Computed values

1. Si-Si scission by HF<sub>2</sub>⁻(aq) (Si model cluster: Si(SiH<sub>3</sub>)<sub>2</sub>(OH)-SiH<sub>3</sub>), 1 further explicit water, etchant at 1 mol/L, associative path: ωB97M-V/SMD//B3LYP-D4 (remark: this method missed its lab check; rough, as its top isn't a saddle; with so few waters the separated reactants lie too high, so the etchant seems too reactive) free energy of activation ΔG<sub>act</sub> (25 °C, max. rise from reactants or any prior minimum) 73.9 kJ mol⁻¹, log10 of the reaction rate per bond in 1/s from the Eyring equation at 25 °C with 1 M etchant -0.2, log10 of the bimolecular Eyring rate constant per bond (L mol⁻¹ s⁻¹, 25 °C, dilute limit) -0.2
2. wet-etch step in which HF in water breaks the Si-O bond of the SiO<sub>2</sub> cluster model Si(OH)<sub>2</sub>F-OSiH<sub>3</sub>, 3 additional explicit water molecules, 1 M etchant, associative mechanism: DLPNO-CCSD(T)/CBS//B3LYP-D4 plus ωB97M-V/SMD solvation (remark: this method missed its lab check) free energy of activation ΔG<sub>act</sub> (25 °C, max. rise from reactants or any prior minimum) 52.0 kJ mol⁻¹, log10 of the reaction rate per bond in 1/s from the Eyring equation at 25 °C with 1 M etchant 3.7
3. Si(OSiH<sub>3</sub>)<sub>2</sub>F–OSiH<sub>3</sub> + H2O (aqueous Si–O cleavage assisted by HF, SiO<sub>2</sub> cluster model), 3 additional explicit water molecules, 1 M etchant, associative mechanism: LC-ωPBE-D3(BJ)/SMD//B3LYP-D4 (remark: this method missed its lab check) free energy of activation ΔG<sub>act</sub> (25 °C, max. rise from reactants or any prior minimum) 68.1 kJ mol⁻¹, log10 of the reaction rate per bond in 1/s from the Eyring equation at 25 °C with 1 M etchant 0.9
4. wet-chemical scission of the yttrium silicate model compound Y(OH)<sub>2</sub>(H<sub>2</sub>O)–OSi(OH)<sub>3</sub> at its Y–O bond by aqueous H<sub>2</sub>O<sub>2</sub> along a pathway that conserves the O–O bond, 3 additional explicit waters, etchant concentration 1 mol/L, via initial coordination of the entering group to the metal: ωB97M-V/C-PCM//B3LYP-D4 (remark: this method missed its lab check; the metal has fewer neighbors than in many solids, so may react far more easily than its film; the metal may hold too few waters; ωB97M-V's barriers on metals are below measured ones; forms with a further bridge, which can be much lower, were left out) overall free-energy barrier ΔG‡ (25 °C, largest climb from the reactants or any earlier minimum, even an off-pathway one) 54.7 kJ mol⁻¹, log10 of the reaction rate per bond in 1/s from the Eyring equation at 25 °C with 1 M etchant 3.2
5. aqueous oxidation of the Si-H bond of Si(AsH2)(SiH3)(OH)-H (a cluster model of silicon with arsenic) by peracetic acid, oxidation by a one-step mechanism, 1 mol dm⁻³ etchant, 3 explicit water molecules added: r2SCAN-D4/SMD//B3LYP-D4 (remark: this method missed its lab check) free energy of activation ΔG<sub>act</sub> (25 °C, max. rise from reactants or any prior minimum) 61.1 kJ mol⁻¹, log10 of the reaction rate per bond in 1/s from the Eyring equation at 25 °C with 1 M etchant 2.1
6. Si-Si scission by OH⁻(aq) (Si model cluster: Si(OH)<sub>3</sub>-SiH<sub>2</sub>OH), 3 additional explicit water molecules, 1 M etchant, associative mechanism: LC-ωPBE-D3(BJ)/SMD//B3LYP-D4 (remark: this method missed its lab check) free energy of activation ΔG<sub>act</sub> (25 °C, max. rise from reactants or any prior minimum) 54.5 kJ mol⁻¹, log10 of the reaction rate per bond in 1/s from the Eyring equation at 25 °C with 1 M etchant 3.2
7. the aqueous cleavage of the Si-As bond of SiH2(OH)-AsH2 (a cluster model of arsenic-doped silicon) by water, 3 further explicit waters, in pure water, direct path with no adduct: ωB97M-V/SMD//B3LYP-D4 (remark: this method missed its lab check) free energy of activation ΔG<sub>act</sub> (25 °C, max. rise from reactants or any prior minimum) 77.1 kJ mol⁻¹, log10 of the pseudo-first-order Eyring rate constant per bond in s⁻¹ at 25 °C in pure water -0.7
8. aqueous cleavage of the Sn-O bond of Sn(CH3)(OH)2-OSn(OH)2CH3 (a cluster model of a tin-oxo resist) by two HF, 3 additional explicit water molecules, 1 M pre-associated etchant, alternative to the lowest pathway found, incoming group binds to the metal first: LC-ωPBE-D3(BJ)/SMD//B3LYP-D4 (remark: this method missed its lab check; rough, as a constrained structure stands in for a saddle; the metal has fewer neighbors than in many solids, so may react far more easily than its film; the metal may hold too few waters; ωB97M-V's barriers on metals are below measured ones; forms with a further bridge, which can be much lower, were left out) free energy of activation ΔG<sub>act</sub> (25 °C, max. rise from reactants or any prior minimum) 42.9 kJ mol⁻¹
9. aqueous-phase F⁻ attack that cleaves the Si–N bond of the SiN_x model cluster Si(NH<sub>2</sub>)<sub>2</sub>(OH)-N(SiH<sub>3</sub>)<sub>2</sub>, 3 additional explicit water molecules, 1 M etchant, associative mechanism: r2SCAN-D4/SMD//B3LYP-D4 (remark: this method missed its lab check; ωB97M-V's Si-N barriers are far below those from measured etch rates) free energy of activation ΔG<sub>act</sub> (25 °C, max. rise from reactants or any prior minimum) 74.4 kJ mol⁻¹, log10 of the reaction rate per bond in 1/s from the Eyring equation at 25 °C with 1 M etchant -0.2
10. the aqueous oxidation of the Si-Sn bond of SiH2(OH)-SnH3 (a cluster model of SiGeSn) by H2O2, 3 further explicit waters, etchant at 1 mol/L, multistep oxidation: ωB97M-V/C-PCM//B3LYP-D4 (remark: this method missed its lab check; a lower path may exist) free energy of activation ΔG<sub>act</sub> (25 °C, max. rise from reactants or any prior minimum) 83.4 kJ mol⁻¹, log10 of the reaction rate per bond in 1/s from the Eyring equation at 25 °C with 1 M etchant -1.8
11. Si(CH<sub>3</sub>)<sub>3</sub>–CH<sub>3</sub> + HF<sub>2</sub>⁻(aq) (Si–C cleavage, low-k SiCOH cluster model), adduct-free direct alternative to the lowest reaction path identified, at 1 M etchant with 3 more explicit waters: ωB97M-V/SMD//B3LYP-D4 (remark: this method missed its lab check) free energy of activation ΔG<sub>act</sub> (25 °C, max. rise from reactants or any prior minimum) 198.2 kJ mol⁻¹
12. Si–N scission by OH⁻(aq) at Si(OH)<sub>2</sub>-NH in cyclo-Si(OH)<sub>2</sub>NH(SiH<sub>2</sub>NH)<sub>2</sub> (Si3N4 cluster model), 3 additional explicit water molecules, 1 M etchant, associative mechanism: r2SCAN-D4/SMD//B3LYP-D4 (remark: this method missed its lab check; ωB97M-V's Si-N barriers are far below those from measured etch rates) free energy of activation ΔG<sub>act</sub> (25 °C, max. rise from reactants or any prior minimum) 49.4 kJ mol⁻¹, log10 of the reaction rate per bond in 1/s from the Eyring equation at 25 °C with 1 M etchant 4.1
13. aqueous-phase hydrolysis of the Si-Ge linkage by water in the Si(GeH<sub>3</sub>)F<sub>2</sub>-GeH<sub>3</sub> cluster representing SiGe, +3 explicit H2O, pure H2O, associative: ωB97M-V/C-PCM//B3LYP-D4 (remark: this method missed its lab check; ωB97M-V's barriers for Ge and SiGe are far above those from measured etch rates) free energy of activation ΔG<sub>act</sub> (25 °C, max. rise from reactants or any prior minimum) 78.2 kJ mol⁻¹, log10 of the pseudo-first-order Eyring rate constant per bond in s⁻¹ at 25 °C in pure water -0.9
14. cleavage of the Ge–Si bond by aqueous F⁻ in the GeH(SiH<sub>3</sub>)F-SiH<sub>3</sub> cluster model of SiGe, adduct-free direct alternative to the lowest reaction path identified, at 1 M etchant with 3 more explicit waters: PBE0-D3(BJ)/SMD//B3LYP-D4 (remark: this method missed its lab check; rough, as a constrained structure stands in for a saddle; ωB97M-V's barriers for Ge and SiGe are far above those from measured etch rates) free energy of activation ΔG<sub>act</sub> (25 °C, max. rise from reactants or any prior minimum) 145.8 kJ mol⁻¹
15. the aqueous cleavage of the Si-Si bond of SiH3-SiH3 (a cluster model of silicon) by HO2⁻ (keeping its O-O bond), 3 further explicit waters, etchant at 1 mol/L, associative path: PBE0-D3(BJ)/SMD//B3LYP-D4 (remark: this method missed its lab check) free energy of activation ΔG<sub>act</sub> (25 °C, max. rise from reactants or any prior minimum) 63.6 kJ mol⁻¹, log10 of the reaction rate per bond in 1/s from the Eyring equation at 25 °C with 1 M etchant 1.7
16. aqueous cleavage of the Hf-O bond of Hf(OH)3-OSi(OH)3 (a cluster model of a silicate of Hf) by acid hydrolysis with H3O⁺, hydrolytic pathway, 1 M etchant, 3 added explicit waters: ωB97M-V/C-PCM//B3LYP-D4 (remark: this method missed its lab check; the metal has fewer neighbors than in many solids, so may react far more easily than its film; the metal may hold too few waters; ωB97M-V's barriers on metals are below measured ones; forms with a further bridge, which can be much lower, were left out) free energy of activation ΔG<sub>act</sub> (25 °C, max. rise from reactants or any prior minimum) 86.5 kJ mol⁻¹, log10 of the reaction rate per bond in 1/s from the Eyring equation at 25 °C with 1 M etchant -2.4